| Formula | Case | Method | Remark | Result |
|---|---|---|---|---|
| α-quartz SiO2(0001) with 9.7 geminal silanols per nm² | etch step (*O)2SiF(OH) + H2O(g) → (*O)SiF(OH)2 + *OH (H2O breaking the Si-O back bond), 1.44 nm² cell | rev-vdW-DF2//r²SCAN+rVV10 | not checked against measurements | adsorption energy before reaction (negative if bound) -0.50 eV; reaction energy (from the separated reactants to the product) 0.00 eV; reaction energy (from the separated reactants to the product, at the best site found) -0.12 eV |
| Cl-covered Si(001)-2×1, strained by +3.0% in its plane | reaction H(g) + Cl* → HCl(g) (abstraction by a radical) at a surface Si atom, cell cross-section 2.51 nm² parallel to the surface | HSE06-D3(BJ)//r²SCAN+rVV10 with a CCSD(T) cluster correction | not checked against measurements | adsorption energy before reaction (negative if bound) -0.01 eV; reaction energy (from the separated reactants to the separated products) -0.38 eV; reaction energy (from the separated reactants to the adsorbed products, before desorption) -0.59 eV; desorption energy of the gaseous product 0.20 eV |